DFT results

[r2SCAN] 3C-SiC [F-43m], H on C's site, charge +3 (remark: rough, as an atom is too loosely held to be harmonic): H–Si stretching force constant for the nearest Si atom = -0.1 eV/Å², H–Si stretching force constant for the 2nd to 4th nearest Si atoms = -1.9 eV/Å²
[HSE06] zincblende Ge0.5Si0.5, H at an interstitial site (H_i), modeled as ordered, charge state q = +1 (remark: rough, as an atom is too loosely held to be harmonic): H–Si stretching force constant for the nearest Si atom = 8.0 eV/Å², H–Ge stretching force constant for the nearest Ge atom = 4.3 eV/Å², H–Ge stretching force constant for the 2nd to 4th nearest Ge atoms = 0.5 eV/Å², H–Si stretching force constant for the 2nd to 4th nearest Si atoms = 0.5 eV/Å²
[HSE06] beta-Si3N4 [P63/m, No. 176], H dopant on a N site (H_N), site: N, Wyckoff 2c (3-fold axis), charge state: +2 (remark: its small supercell probably lowers the symmetry; rough, as a distortion around the defect is nearly unstable): H–Si stretching force constant for the nearest Si atom = -0.6 eV/Å², radial H–Si force constant k_r (2nd closest neighbouring Si atom) = -1.0 eV/Å², H–Si stretching force constant for the 3rd nearest Si atom = -0.8 eV/Å²